{"formula": "aqueous-phase reaction of Si(OH)F2-OH with F⁻ that breaks the Si–O bond", "case": "3 extra explicit H2O, [etchant] = 1 M, associative pathway", "xc": "PBE0-D3(BJ)/SMD//B3LYP-D4", "remark": "this method missed its lab check", "free energy of the pre-reaction complex with respect to the isolated reactants at 25 °C [kJ mol⁻¹]": -1.0, "Gibbs free energy of the first transition state (Si-F bond formation) relative to the separated reactants at 25 °C [kJ mol⁻¹]": 20.7, "ΔG of the first intermediate (adduct) vs. separated reactants at 25 °C [kJ mol⁻¹]": -9.4, "Gibbs energy at 25 °C of the second transition state, where the silicon–oxygen bond forms, referenced to infinitely separated reactants [kJ mol⁻¹]": 32.7, "ΔG(IM2) relative to isolated reactants (adduct, T = 25 °C) [kJ mol⁻¹]": 30.7, "Gibbs free energy of TS3 (2 H transfers) relative to the separated reactants at 25 °C [kJ mol⁻¹]": 54.0}
{"formula": "amorphous InGaZnO_x (In/Ga/Zn molar ratio 1/3/2)", "case": "O atom (bonded to 1 In and 2 Ga; 3.34 Å from the defect) at interstitial H (charge -1; as a hydroxyl; nearest metals Zn at 2.4 Å, In at 2.7 Å, Ga at 2.7 Å, Zn at 2.7 Å and In at 2.8 Å)", "xc": "LAK on r2SCAN geometries", "remark": "such values missed their lab check; a learned potential made the glass; metals trap two of the electrons, and in HSE06 such forms are almost never as stable as charge +1; includes a lasting rearrangement of the glass", "NQCC C_Q for ¹⁷O [MHz]": 3.58}